{"formula": "uncovered (111) face of rhodium", "case": "Cl atom (bonded to 3 Rh of the surface) of the adsorbed product of the step TiCl4 → TiCl3* + Cl*, coverage 1.01 per nm²", "xc": "r2SCAN+rVV10", "remark": "the product may have lower forms", "shortest Cl–Rh bond length to the surface [Å]": 2.40, "maximum bond length r_max(Cl–Rh_surf) [Å]": 2.46, "height above the topmost non-hydrogen atom of the adsorbate-free surface [Å]": 1.9}